With DFT-r2SCAN, we obtain for HfZrNb2O8 (hafnium zirconium niobium oxide) (P2) a mean density of states in a window of roughly ±0.4 eV centred on EF of 0.449 states/eV per atom.
With DFT-PBE, we obtain for ZrWN2 (zirconium tungsten nitride) (P3m1) a mean density of states in a window of roughly ±0.4 eV centred on EF of 0.369 states/eV per atom.
With DFT (LDA), we obtain for ZrTaNbN3 (C2/c) (-0.5% uniaxial strain along [001]) a mean density of states in a window of roughly ±0.4 eV centred on EF of 0.331 states/eV per atom, a total energy per atom referenced to zero strain of 0.255 meV per atom and a uniaxial stress (+ tensile, − compressive) of -1.735 GPa.
With PBE+D3(BJ), we obtain for WMoTe4 (tungsten molybdenum telluride) (P21/m) (strained +3% in shear between [010] and [001]) a mean density of states in a window of roughly ±0.4 eV centred on EF of 0.336 states/eV per atom, a total energy per atom referenced to zero strain of 2.890 meV per atom and a τ of 1.248 GPa.
Calculations on V2STe2 (P3m1) with optB86b-vdW yield a mean density of states in a window of roughly ±0.4 eV centred on EF of 0.732 states/eV per atom and a highest spin moment of any atom of 1.206 Bohr magnetons.
Calculations on Co2NiSi6 (cobalt nickel silicide) (Fmmm) with DFT-PBEsol yield a mean density of states in a window of roughly ±0.4 eV centred on EF of 0.267 states/eV per atom.
With DFT-PBE, we obtain for MnFe2Ni9 intermetallic (Cmmm) ((100)-plane biaxial strain: +3%, cell clamped out of plane) a mean density of states in a window of roughly ±0.4 eV centred on EF of 0.809 states/eV per atom, a DOS spin polarization near EF of -40.50 % and a highest spin moment of any atom of 3.303 Bohr magnetons.
Calculations on CoNiSi4 (cobalt nickel silicide) (R-3m) ([11-20] axis strained uniaxially by -1%) with DFT (LDA) yield a mean density of states in a window of roughly ±0.4 eV centred on EF of 0.207 states/eV per atom.
With DFT-PBE, we obtain for δ-molybdenum mononitride (P63mc) ((0001) in-plane biaxial strain of +0.5%) a mean density of states in a window of roughly ±0.4 eV centred on EF of 0.406 states/eV per atom, a total energy per atom referenced to zero strain of 0.912 meV per atom and a direction-averaged in-plane stress σip (positive for tension) of 2.821 GPa.
With LAK, we obtain for Pd2PSb2Br (P21) a mean density of states in a window of roughly ±0.4 eV centred on EF of 0.298 states/eV per atom.
With DFT-PBE, we obtain for HfTaSi4 (hafnium tantalum silicide) (P2/c) a mean density of states in a window of roughly ±0.4 eV centred on EF of 0.257 states/eV per atom.
Calculations on TaNbW2S4Se4 (P-6m2) (+1.6% biaxial strain in the (0001) plane, other dimensions held) with PBE+D3(BJ) yield a mean density of states in a window of roughly ±0.4 eV centred on EF of 0.412 states/eV per atom, a total energy per atom referenced to zero strain of 7.239 meV per atom and a direction-averaged in-plane stress σip (positive for tension) of 3.724 GPa.
Calculations on ReMoO6 (rhenium molybdenum oxide) (P4212) ((100)-plane biaxial strain: -3%, cell clamped out of plane) with DFT-PBEsol yield a mean density of states in a window of roughly ±0.4 eV centred on EF of 0.150 states/eV per atom, a total energy per atom referenced to zero strain of 27.03 meV per atom and a direction-averaged in-plane stress σip (positive for tension) of -11.79 GPa.
Calculations on MnFePtNi intermetallic (Pmm2) ((001) in-plane biaxial strain of -0.5%) with DFT (LDA) yield a mean density of states in a window of roughly ±0.4 eV centred on EF of 1.076 states/eV per atom and a highest spin moment of any atom of 3.307 Bohr magnetons.
Calculations on RuCo2NiSi8 (ruthenium cobalt nickel silicide) (P2/m) ((001) in-plane biaxial strain of +1%) with SCAN (remark: doubtful: the average over energy may be far from the value at the Fermi level itself, and can even change the other way) yield a mean density of states in a window of roughly ±0.4 eV centred on EF of 0.317 states/eV per atom.
With rev-vdW-DF2, we obtain for PbSi2C2Sn (P3m1) (remark: doubtful) a mean density of states in a window of roughly ±0.4 eV centred on EF of 0.257 states/eV per atom.